Compound & Space group & Case & Functional & Remark & Result \\
\hline
MgZnO2 & #26 & substitutional Gd impurity at the Mg site, alloy with an ordered atomic arrangement & HSE06 + a hydrogenic model with r2SCAN's band mass & the host's gap may be too narrow; this method missed its lab check; 4f levels left out & charge-state transition level (+1/0) referenced to the VBM 3.78 eV; charge-state transition level (+1/0) under the CBM 0.08 eV \\
α-Al2O3 & R-3c & C on O's site next to Hf on Al's site, in its lowest form at each charge & r²SCAN & not checked against measurements & charge-state transition level (+1/0) referenced to the VBM 1.99 eV; pressure coefficient of ε(+1/0) − EV 2 meV/GPa; pressure coefficient of the (+1/0) transition level relative to the conduction band, as depth below the CBM 48 meV/GPa \\
m-HfO2 & - & substitutional Ta impurity at the Hf site complexed with a substitutional Sn impurity at the Hf site, spin magnetic moments of 1 and 2 μB in charge states -2 and -3, respectively & HSE06 & the pair isn't bound at some charges & charge-state transition level (-2/-3) referenced to the VBM 5.58 eV; charge-state transition level (-2/-3) under the CBM 0.14 eV \\
ZrSiO4 & I41/amd & vanadium (V, which isn't a vacancy) on Zr's site & DD-RSH-CAM & less sure for a partly filled d or f shell; the carriers may be the host's own; a charge may not be stable; this method missed its lab check & charge-state transition level (-2/-3) referenced to the VBM 7.65 eV; charge-state transition level (-2/-3) under the CBM 0.34 eV \\
HfZrO4 & #7 & substitutional W impurity at the Hf site complexed with a substitutional Sr impurity at the Hf site, ordered alloy, lowest-energy configuration for each charge state & DD-r2SCAN & its two charges lie on unlike sites or axes; not checked against measurements & charge-state transition level (-1/-2) referenced to the VBM 4.20 eV; pressure coefficient of ε(-1/-2) − EV 17 meV/GPa; pressure coefficient of the (-1/-2) transition level relative to the conduction band, as depth below the CBM -3 meV/GPa \\
diamond cubic Si & #227 & S on a lattice site complexed with Ga on a lattice site, spin magnetic moments of 0 and 1 μB in charge states +1 and 0, respectively & HSE06 & - & charge-state transition level (+1/0) referenced to the VBM 0.97 eV; charge-state transition level (+1/0) under the CBM 0.17 eV \\
cubic Sc2O3 & - & substitutional F impurity at the O site complexed with a substitutional Al impurity at the Sc site, most stable geometry for each charge state & HSE06 & not checked against measurements & charge-state transition level (+1/0) referenced to the VBM 5.35 eV; pressure coefficient of ε(+1/0) − EV 7 meV/GPa; pressure coefficient of the (+1/0) transition level relative to the conduction band, as depth below the CBM 1 meV/GPa \\
wurtzite AlN & P63mc & Li on Al's site next to S on N's site, in its lowest form at each charge & r²SCAN & not checked against measurements & charge-state transition level (0/-1) referenced to the VBM 0.85 eV; pressure coefficient of ε(0/-1) − EV -1 meV/GPa; pressure coefficient of the (0/-1) transition level relative to the conduction band, as depth below the CBM 43 meV/GPa \\